DFT results

crystal; functional; remark; ΔH‡_298K for a single step [kJ/mol]
gas-phase reaction GaEt → GaH + C2H4; CCSD(T)//PBE0-D3(BJ); "the same calculation in ωB97M-V missed its lab check; the saddle lies below the separated products"; 96.2